{"compound": "tetragonal YNbO4", "space_group": "I41/a", "system": "+1.5% uniaxial strain along [001]", "method": "DFT-r2SCAN", "frequency of the lowest Γ-point optical mode (negative values denote imaginary frequencies) [cm^-1]": 105.4, "one-third of the trace of the high-frequency dielectric tensor": 4.390, "zero-frequency electronic refractive index (directional average)": 2.095, "birefringence n∥ − n⊥ relative to the optic axis": -0.061}
{"compound": "monoclinic Au2ZnSiSe2S2", "space_group": "C2", "method": "MACE-MPA-0 (machine-learned potential)", "remark": "doubtful: it relaxed to a cell whose proportions differ from the given one's by over 8%", "frequency of the lowest Γ-point optical mode (negative values denote imaginary frequencies) [cm^-1]": -28.19}
{"compound": "hexagonal PdIn", "space_group": "P63/mmc", "method": "DFT-HSE06", "frequency of the lowest Γ-point optical mode (negative values denote imaginary frequencies) [cm^-1]": 119.8}
{"compound": "O1-NiO2", "space_group": "P-3m1", "method": "MACE-MPA-0+D3(BJ) (machine-learned potential)", "remark": "doubtful: it relaxed to a cell whose proportions differ from the given one's by over 8%", "frequency of the lowest Γ-point optical mode (negative values denote imaginary frequencies) [cm^-1]": 436.3}
{"compound": "tetragonal K2RbNbO4", "space_group": "I-4", "method": "MACE-MPA-0 (machine-learned potential)", "frequency of the lowest Γ-point optical mode (negative values denote imaginary frequencies) [cm^-1]": 65.92}
{"compound": "monoclinic AuPS2", "space_group": "Pm", "system": "biaxially strained by +1% in the (100) plane", "method": "r2SCAN+D3(BJ)", "frequency of the lowest Γ-point optical mode (negative values denote imaginary frequencies) [cm^-1]": 104.7}
{"compound": "tetragonal WVSi4", "space_group": "P4/nmm", "method": "DFT-PBEsol", "frequency of the lowest Γ-point optical mode (negative values denote imaginary frequencies) [cm^-1]": 105.9, "phonon-limited basal-plane resistivity at room temperature [micro-ohm cm]": 13.75, "phonon contribution to the c-axis resistivity at room temperature [micro-ohm cm]": 41.93, "λep": 0.173, "conduction-electron mean free path at room temperature [nm]": 12.83}
{"compound": "orthorhombic GaAlB2N4", "space_group": "Amm2", "system": "biaxially strained by -0.75% in the (001) plane", "method": "DFT-PBEsol", "frequency of the lowest Γ-point optical mode (negative values denote imaginary frequencies) [cm^-1]": 194.7}
{"compound": "monoclinic TaAlSeCl4", "space_group": "C2", "system": "same cell size and shape as TaGaSeCl4", "method": "DFT-PBEsol", "frequency of the lowest Γ-point optical mode (negative values denote imaginary frequencies) [cm^-1]": -77.58}
{"compound": "monoclinic MgHfSiO5", "space_group": "Cc", "method": "DFT-r2SCAN", "frequency of the lowest Γ-point optical mode (negative values denote imaginary frequencies) [cm^-1]": 91.79, "one-third of the trace of the high-frequency dielectric tensor": 3.180, "zero-frequency electronic refractive index (directional average)": 1.783}
{"compound": "tetragonal MgYScPt2", "space_group": "I-4m2", "method": "DFT-r2SCAN", "frequency of the lowest Γ-point optical mode (negative values denote imaginary frequencies) [cm^-1]": 65.10}
{"compound": "hexagonal Sc2PBi", "space_group": "P63/mmc", "system": "biaxially strained by +1.5% in the (11-20) plane", "method": "DFT-HSE06", "frequency of the lowest Γ-point optical mode (negative values denote imaginary frequencies) [cm^-1]": 57.09}
{"compound": "tetragonal CrAu2Pd", "space_group": "P4/mmm", "method": "DFT-HSE06", "frequency of the lowest Γ-point optical mode (negative values denote imaginary frequencies) [cm^-1]": 95.51}
{"compound": "rhombohedral BeZn4S3Te2", "space_group": "R3m", "system": "biaxially strained by -1% in the (10-10) plane", "method": "DFT-PBEsol", "frequency of the lowest Γ-point optical mode (negative values denote imaginary frequencies) [cm^-1]": 31.58}
{"compound": "rhombohedral Hf2CrMn3", "space_group": "R-3m", "system": "-1.5% strain applied along the [1-100] axis", "method": "DFT-PBEsol", "frequency of the lowest Γ-point optical mode (negative values denote imaginary frequencies) [cm^-1]": 143.0}
{"compound": "anti-NiAs-type NbN", "system": "biaxially strained by -0.5% in the (11-20) plane", "method": "PET-OMat-S (machine-learned potential)", "frequency of the lowest Γ-point optical mode (negative values denote imaginary frequencies) [cm^-1]": 183.2}